Compound  Case  Method  Remark  ⁶⁷Zn quadrupole coupling C_Q (eQV_zz/h) [MHz]
amorphous InGaZnO4  Zn atom (bonded to 4 O; 3.63 Å from the defect) at interstitial H (charge +1; as a hydroxyl; nearest metals Ga at 2.5 Å, Zn at 2.5 Å, Zn at 2.7 Å, Ga at 2.8 Å and Ga at 3.0 Å)  HSE06 on r2SCAN geometries  such values missed their lab check; a learned potential made the glass; includes a lasting rearrangement of the glass; the sign means little, as η is near 1  -20.2